compound & case & theory & remark & result \\
\hline
rutile GeO2 (P42/mnm) with Hf on 4.17% of the Ge sites (1.5×10²¹ cm⁻³) & periodic array of neutral dopants, at the undoped r2SCAN lattice, no spin-orbit coupling & TASK on r2SCAN geometries & not checked against measurements & computed energy gap of the pure host crystal 3.386 eV; computed lowest unoccupied minus highest occupied band energy in the doped supercell over the k-point set 3.606 eV \\
cubic BN (F-43m) containing 2.7×10²¹ cm⁻³ substitutional Si on B sites (3.12% site fraction) & periodic array of neutral dopants, at the undoped r2SCAN lattice, no spin-orbit coupling & r2SCAN meta-GGA & not checked against measurements & computed energy gap of the pure host crystal 4.990 eV \\
I-doped wurtzite CdS (P6₃mc) with 6.25% of the S sites replaced by I (1.2×10²¹ cm⁻³) & periodic array of neutral dopants, at the undoped r2SCAN+rVV10 lattice, no spin-orbit coupling & LAK on r2SCAN geometries & not checked against measurements & computed energy gap of the pure host crystal 2.002 eV \\
Sb_Zn-doped Zn2SnO4 (P4122) at 12.5% site fraction, 3.1×10²¹ Sb/cm³ & periodic array of neutral dopants, site beside 4 O, at the undoped r2SCAN lattice, site symmetry 2, no spin-orbit coupling & HSE06 on r2SCAN geometries & not checked against measurements & computed energy gap of the pure host crystal 3.228 eV \\
In2O3 (Ia-3) with Bi on 3.12% of the In sites (9.5×10²⁰ cm⁻³) & periodic array of neutral dopants, site beside 6 O, at the undoped r2SCAN lattice, site symmetry -3, no spin-orbit coupling & HSE06 on r2SCAN geometries & not checked against measurements & computed energy gap of the pure host crystal 2.587 eV \\
SiGe (F-43m) with O on 3.12% of the Si sites (7.3×10²⁰ cm⁻³) & ordered alloy, periodic array of neutral dopants, at the undoped r2SCAN lattice, site symmetry 3m, no spin-orbit coupling & HSE06 on r2SCAN geometries & not checked against measurements & computed energy gap of the pure host crystal 1.091 eV \\
cerium-doped R3m InGaZnO4 with a dopant concentration of 1.4×10²¹ cm⁻³ (11.1% of the zinc sites) & crystal with Ga and Zn in separate layers, periodic array of neutral dopants, at the undoped r2SCAN lattice, no spin-orbit coupling & r2SCAN meta-GGA & not checked against measurements & computed energy gap of the pure host crystal 1.749 eV \\
hexagonal 2H-MoTe2 (P63/mmc) with Mo sites 2% occupied by Nb (2.6×10²⁰ dopants/cm³) & bulk layered crystal, periodic array of neutral dopants, at the undoped r2SCAN+rVV10 lattice, no spin-orbit coupling & TASK on r2SCAN+rVV10 geometries & not checked against measurements & computed energy gap of the pure host crystal 1.086 eV \\
SiC (polytype 3C, space group F-43m, dopant Zn, Si-site dopant occupancy 3.12%, concentration 1.5×10²¹ cm⁻³) & periodic array of neutral dopants, at the undoped r2SCAN lattice, no spin-orbit coupling & TASK on r2SCAN geometries & not checked against measurements & computed energy gap of the pure host crystal 1.990 eV \\